Calculated properties

| compound | symmetry | theory | remark | result | expt. |
|---|---|---|---|---|---|
| Pm-3m ScPt(110) on Pm-3m RbCaF3(110), fit 4 | - | r2SCAN+rVV10 with HSE06 band edges | this method failed a lab check: a barrier's change between two metals on one substrate | Schottky barrier to the conduction band 1.90 eV; Schottky barrier to the valence band 6.82 eV | - |
| Pm-3n W(111) on Pmn21 Cu3AsS4(010) | - | r2SCAN+rVV10 with HSE06 band edges | this method failed a lab check: a barrier's change between two metals on one substrate | Schottky barrier to the conduction band 0.454 eV; Schottky barrier to the valence band 0.516 eV | - |
| Li2CeP2(0001) deposited on NaYS2(0001) | - | r2SCAN+rVV10 | - | work of separation 0.800 J/m2; shortest interfacial contact distance 2.47 angstrom; interface dipole 1.25 eV | - |
| A15 W(100) deposited on ScNi2(110), lattice match 4 | - | r2SCAN+rVV10 | - | work of separation 4.99 J/m2; shortest interfacial contact distance 2.33 angstrom; V_CPD 0.955 eV | - |
| Zn2SiO4(11-20) grown on RbH(110) | - | r2SCAN+rVV10 with HSE06 band edges | - | VBO (film − the substrate) -2.77 eV; CBO (film − the substrate) -1.82 eV | - |
| Pt(111)/ML PtSe2 junction | - | r2SCAN+rVV10 with HSE06 band edges | this method failed a lab check: a barrier's change between two contacts, against spectra | Schottky barrier to the conduction band 1.18 eV; Schottky barrier to the valence band 0.563 eV | - |
| ferroelectric LiNbO3 | R3c | r²SCAN | - | ρ_calc 4.64 g/cc; E_compound − E_competing phases -27 meV/atom; cohesive energy of the solid 6.10 eV per atom | density 4.64 g/cm³ (trigonal, X-ray density) |
| IrO2(100) deposited on Sc2O2S(0001) | - | r2SCAN+rVV10 | - | shortest interfacial contact distance 1.96 angstrom; interface dipole 1.23 eV | - |